## Na₇TaO₆ (R3, #146)
DFT (PBEsol) results
static dielectric constant ε_0: 12.3

## BaLaZnNbO₆ (P1, #1)
DFT (PBEsol) results
arithmetic mean of the Voigt and Reuss shear moduli: 57.20 GPa
modulus of elasticity (Hill average): 151.6 GPa
Hill-averaged Poisson ratio: 0.326
longitudinal sound speed in the polycrystalline material: 5.717 km/s
transverse sound velocity v_t of the polycrystalline aggregate: 2.908 km/s